Calculated properties

| crystal | space group | case | theory | remark | result |
|---|---|---|---|---|---|
| Sr6AsP2At3 | C2/c, #15 | - | DFT (PBEsol) | doubtful | average electron effective mass 0.42 mₑ |
| LaAsO3 | R3m, #160 | - | MACE-MPA-0 (machine-learned potential) | without LO-TO splitting | highest-frequency Γ mode without LO–TO splitting 702 cm^-1 |
| Zr2PdAuGa2 | P-3m1 | P-3m1 order with 38% unlike pairs | r2SCAN meta-GGA | doubtful: it includes the strain energy of another functional's geometry | heat of formation -0.72 eV/atom |
| SnInMgSb | P4mm, #99 | -0.75% uniaxial deformation along [001] | DFT (PBEsol) | - | strain-induced change in total energy 0.225 meV per atom; uniaxial stress (+ tensile, − compressive) -0.259 GPa |
| WCu8 | I4/mmm | - | DFT (PBEsol) | - | electronic DOS in a window of about ±0.2 eV centered on the Fermi energy 0.559 states/eV per atom |
| RbLiHgSe2 | I-4m2 | - | DFT (PBEsol) | - | heat of formation -0.89 eV/atom |
| GeZrO3 | R3m, #160 | - | rSCAN | doubtful | average electron effective mass 1.08 mₑ |
| MoW2O6 | P-31m, #162 | - | vdW-DF2 | doubtful: the average over energy may be far from the value at the Fermi level itself, and can even change the other way | electronic DOS in a window of about ±0.2 eV centered on the Fermi energy 0.577 states/eV per atom |